We ran DFT-r2SCAN on the (11-20) face of LiSrAsO<sub>4</sub> (P31c, trigonal) and found that its surface energy per unit area is 0.7 J/m^2.
We ran DFT-r2SCAN on the (120) surface of Pt5Si3 (Pbam) (remark: perhaps lowered by a distortion) and found that its surface energy per unit area is 1.2 J/m^2.
When the (001) face of Th<sub>3</sub>Sn<sub>2</sub>S<sub>3</sub> (I4/mmm, tetragonal) is calculated with r²SCAN+rVV10, the surface energy per unit area is 0.9 J/m^2.
When the (10-12) face of SrFe<sub>4</sub>O<sub>7</sub> (P-31c, trigonal) is calculated with DFT-r2SCAN, the surface energy per unit area is 1.1 J/m^2.